Calculated properties

We ran r2SCAN on Bi2Pd3Ca in No. 12 and found that its shear modulus μ is 13 GPa and its Young's modulus of elasticity is 36 GPa.
When the (101) surface of AlBeH5 in No. 4 is calculated with G0W0@r2SCAN, with the vacuum from r2SCAN, the depth of the G0W0 quasiparticle conduction band edge below the vacuum level is 2.50 eV and the ionisation energy of the most stable surface (G₀W₀) is 8.92 eV.
When the (10-10) surface of IrLi2Si3 in No. 194 is calculated with RPBE, the RPBE ΔE_ads(*N) is -0.70 eV.
When ZnBeTe2 in I-42d is calculated with G0W0 with spin-orbit coupling, the calculated E_g is 2.89 eV.
We ran r2SCAN on SnCuGd in No. 186 and found that its theoretical density is 8.55 g cm⁻³, its formation energy ΔE_cp relative to the most competing phases is 5 meV atom⁻¹, its crystal binding energy relative to isolated atoms is 4.34 eV per atom and its DOS at E_F is 0.11 per eV per atom.
We ran r2SCAN on V2CrO5 in No. 15 and found that its bulk modulus is 222 GPa.
When ZnLaC in No. 12 (compare: mixture) is calculated with LDA, the LDA equilibrium volume is 18.78 Å³/atom, the LDA formation energy is -0.210 eV per atom and the largest atomic magnetic moment in the local density approximation is 0.00 Bohr magnetons.
We ran r2SCAN+rVV10 on CdSe2O5 in C2/c and found that its shear modulus μ is 18 GPa and its Young's modulus of elasticity is 48 GPa.